First-principles data

| Formula | Space group | Case | Theory | Result |
|---|---|---|---|---|
| CoPdHf3Si4 | Cm | - | GGA-PBEsol | N(E) within ~0.4 eV of E_F 0.471 states/eV per atom; mixing enthalpy with respect to C2/m Co2Hf3Si4 and C2/m Pd2Hf3Si4 18.18 meV atom⁻¹ |
| IrO3 | R-3c | neutral native O interstitial, 32-atom cell | HSE06 | N(E) within ~0.4 eV of E_F 0.354 states/eV per atom |